Calculated properties

low-density non-crystalline InGaZnO₄ (mass density 4.75 g/cm³), O atom (bonded to 1 In and 2 Zn at 1.92 to 2.04 Å), defect-free, quenched sample 1 by r²SCAN with semicore states (remark: such values missed their lab check; a learned potential made the glass) → ¹⁷O C_Q -3.74 MHz